Computed values

compound  space group  method  enthalpy of formation [eV atom⁻¹]
CuIrS4  P21/c  r²SCAN  -0.34
CaLa₂Co  R-3m, no. 166  r²SCAN  0.05
Cr₂MnIr₉  P-1, no. 2  r²SCAN  -0.15
(C₆H₄S₄)(C₆O₂I₄)  P-1, no. 2  r²SCAN+rVV10  0.14